* HfSiO4 (I41md), at 15 GPa: DFT-PBE electron band mass 1.42 m0
* Mo2SSe3 (P3m1), -1% biaxial strain in the (0001) plane: rSCAN electron band mass 0.57 m0